Calculated properties

Mg4IrRh3 in R-3m, (10-10) slab, 5.0 Å thick film
functional: PBEsol
surface energy σ: 1.80 J m⁻²

Mg2Nb2O7 in C2/m, (110) slab, 5.2 Å thick film
functional: r²SCAN+SOC
remark: doubtful: it includes the strain energy of another functional's geometry
surface energy σ: 0.86 J m⁻²

NbRhAu in I4mm, (110) slab, 9.5 Å thick film
functional: LDA
remark: doubtful: it includes the strain energy of another functional's geometry
surface energy σ: 1.88 J m⁻²

AlSb in P42/mnm, (101) surface, 11.3 Å film
functional: LDA
remark: doubtful: it includes the strain energy of another functional's geometry
surface energy σ: 0.62 J m⁻²

KLiCrO4 in I-4, (100) slab, 13.8 Å thick film
functional: r2SCAN
surface energy σ: 0.25 J m⁻²

V9Ir in C2/m, (100) surface, 18.0 Å film
functional: vdW-DF2
remark: doubtful: it includes the strain energy of another functional's geometry
surface energy σ: 2.90 J m⁻²

V3AsN in Cmcm, (110) slab, 5.9 Å thick film
functional: r²SCAN+D3(BJ)-ATM
surface energy σ: 2.21 J m⁻²

KLi2LuSb2 in P-3m1, (11-20) slab, 11.5 Å thick film
functional: HSE06
surface energy σ: 0.49 J m⁻²